Simulation summary

- mohite (Cu2SnS3): N12 min. optical phonon freq. at Γ (imag. as negative) 56.90 1/cm
- AgSbF6 (R-3), 12 GPa: DFT (PBEsol) (remark: doubtful) min. optical phonon freq. at Γ (imag. as negative) 65.57 1/cm, one-third of the trace of the high-frequency dielectric tensor 2.942, long-wavelength index of refraction (isotropic average) 1.715
- δ-WN (P-6m2), +1.5% shear deformation between [0001] and [1-100]: DFT (PBEsol) min. optical phonon freq. at Γ (imag. as negative) 457.2 1/cm
- RuGe2 (C2/m), -0.5% strain applied along the [100] axis: DFT (PBEsol) min. optical phonon freq. at Γ (imag. as negative) 120.7 1/cm
- Mg3BN3 (P6_3/mmc), (10-10) biaxial strain, ε = +1.6%: DFT (PBEsol) min. optical phonon freq. at Γ (imag. as negative) 53.15 1/cm
- Ti2CoAl (F-43m): DFT (PBEsol) min. optical phonon freq. at Γ (imag. as negative) 163.4 1/cm
- In2Al5As4Bi3 (R3m), -1.6% strain applied along the [1-100] axis: MACE-MPA-0 (machine-learned potential) min. optical phonon freq. at Γ (imag. as negative) 16.98 1/cm
- Zn2N (Pnnm), at the lattice parameters of Co2N: DFT (PBEsol) min. optical phonon freq. at Γ (imag. as negative) -118.3 1/cm
- Zr2Al (I4/mcm), +3% strain applied along the [100] axis: HSE06 hybrid DFT min. optical phonon freq. at Γ (imag. as negative) 92.16 1/cm
- ordered Mg0.5Hg0.25Zn0.25S (P-4m2): DFT (PBEsol) min. optical phonon freq. at Γ (imag. as negative) 32.16 1/cm, one-third of the trace of the high-frequency dielectric tensor 5.677, long-wavelength index of refraction (isotropic average) 2.383
- Ra2CdSeO6 (Fm-3m): r2SCAN meta-GGA min. optical phonon freq. at Γ (imag. as negative) 99.91 1/cm
- Sr2Mg3O5 (Immm): r2SCAN meta-GGA min. optical phonon freq. at Γ (imag. as negative) -89.72 1/cm, one-third of the trace of the high-frequency dielectric tensor 3.432, long-wavelength index of refraction (isotropic average) 1.853
- Mg2Zn2SeTe3 (P-4m2): DFT (PBEsol) min. optical phonon freq. at Γ (imag. as negative) 36.54 1/cm, one-third of the trace of the high-frequency dielectric tensor 6.868, long-wavelength index of refraction (isotropic average) 2.621
- GaAl6BN8 (P-4m2), +1% biaxial strain in the (001) plane: DFT (PBEsol) min. optical phonon freq. at Γ (imag. as negative) 199.1 1/cm, κl,avg (300 K) 58.75 W/(m K), in-plane (⊥ c) lattice thermal conductivity at 300 K 59.97 W/(m K), c-axis κ_lat at 300 K 56.32 W/(m K), directionally averaged lattice thermal conductivity at 300 K without isotope scattering 60.27 W/(m K)
- Ba4ZnCuO6 (C2/m): DFT (PBEsol) min. optical phonon freq. at Γ (imag. as negative) 72.11 1/cm
- CdCuSb2 (Amm2): PET-OMat-S (machine-learned potential) min. optical phonon freq. at Γ (imag. as negative) 62.40 1/cm